Calculated properties

According to r2SCANh, monoclinic NaLi2BeAlS4 in Cc has a calculated smallest direct gap of 5.01 eV, a calculated density of 2.12 g/cm3 and an energy relative to competing phases of 61 meV/atom. At the r2SCAN level, La8Ni4Ga4I3 in P-6m2 shows a net spin moment of 0.00 Bohr magnetons per atom. According to G₀W₀@r2SCAN, rhombohedral Al2S3 (aluminum sulfide) in R-3c has a calculated smallest vertical QP gap minus fundamental QP gap (G₀W₀ without e–h interaction) of 0.31 eV. At the HSE06 level, KIrP2 in I-42d shows a calculated energy band gap of 0.00 eV. At the r2SCAN+U level, FeThI5Br in Cc shows an atomic volume of 42.3 Å³ per atom. At the r2SCAN level, 1T-LiTiS2 in P-3m1 (no spin) shows a shear modulus of 52 GPa and a modulus of elasticity of 125 GPa. According to r2SCAN, monoclinic Ag5Fe3Al2S10 in Pm has a calculated density of 4.28 g/cm3, an energy relative to competing phases of 29 meV/atom and a cohesion energy of 3.86 eV per atom. At the r2SCAN+rVV10 level, YPoCl in Cmcm shows a net spin moment of 0.00 Bohr magnetons per atom. At the r2SCAN+U level, cubic Mn3CrO6 in Ia-3 shows a max. atomic moment of 3.42 μ_B and a magnetic polarization J of 1.67 T. According to r2SCAN+rVV10, tetragonal Rb2MnCl4F2 in I4/mmm has a max. atomic moment of 2.52 μ_B, a magnetic polarization J of 0.00 T and an energy by which FM order is favored over the best competing order of -3 meV per magnetic atom. According to r2SCAN, tetragonal TbSF in P4/nmm has a formation energy from the elements of -3.38 eV per atom. At the r2SCAN+rVV10 level, monoclinic Hf2(CN2)N2 in C2/m shows a formation energy from the elements of -1.32 eV per atom.